Computed values

1. Ac3 Si4 Zn2 [C2/m, No. 12], element: Zn: PBEsol, harmonic Zn RMS thermal displacement per Cartesian direction at 298 K from PBEsol 0.091 Å
2. F6 Mg1 Ni2 [P4₂/mnm, No. 136]: r2SCAN+U average volume per atom 11.1 Å^3/atom
3. Na4 Se4 Sn1 [P-42₁c, No. 114]: r2SCAN+rVV10 crystallographic density D_x 3.68 g cm⁻³, E_hull (compound itself excluded from the hull) -32 meV per atom, cohesive energy per atom 3.17 eV/atom [experimental value: Na4 Se4 Sn1 (tetragonal): density 3.607 g/cm³ (single crystal, calculated from X-ray cell)]
4. Ca3Pd4Ge4 [Immm], spin-orbit: if heavy: anisotropic Eliashberg theory in r2SCAN anisotropic Migdal–Eliashberg critical temperature T_c (r²SCAN, SOC-corrected where applicable) 0.1 K